Computed values

rhombohedral Hf<sub>2</sub>Mn<sub>3</sub>Ni(0001) surface (R-3m) by r2SCAN meta-GGA → surface energy γ 2.66 J/m²
tetragonal TiMnPt<sub>2</sub>(101) surface (P4/mmm) by r2SCAN meta-GGA → surface energy γ 2.07 J/m²